rhombohedral Sc3GaAlN5 [R3m] was studied in PET-OMat-S (machine-learned potential), where its heat of formation equals -1.33 eV/atom.
Within rVV10, monoclinic TiSiP2 [Pm] is found to have a heat of formation of -0.49 eV/atom.
hexagonal PdPtGe [P63mc] was studied in MS1, where its heat of formation equals -0.54 eV/atom.
SrAg2S2 [P-3m1] was studied in PET-OMAD-S (machine-learned potential), where its heat of formation equals -0.92 eV/atom.
trigonal Ga3AlP2Sb2 [P3m1] was studied in PET-MAD-S 1.6 (machine-learned potential), where its heat of formation equals -0.33 eV/atom.
orthorhombic TiNbGe [Pmm2] was studied in SevenNet-0 (machine-learned potential), where its heat of formation equals -0.52 eV/atom.
Li2ReBr2Cl4 [P-1] was studied in r2SCAN+rVV10 (remark: not the ground state), where its heat of formation equals -1.40 eV/atom.
tetragonal MgNbPt2 [P4/mmm] was studied in DFT (LDA), where its heat of formation equals -0.79 eV/atom.
Within TM, In2AlP2As [P3m1] is found to have a heat of formation of -0.25 eV/atom.
rhombohedral Gd2B [R-3m] was studied in PET-OMat-S (machine-learned potential), where its heat of formation equals 0.04 eV/atom.
Within DFT (LDA), trigonal BaSrZn2SiSn [P3m1] is found to have a heat of formation of -0.47 eV/atom.
tetragonal Ru2IrSi3 [P4/mmm] was studied in DFT-r2SCAN, where its heat of formation equals -0.50 eV/atom.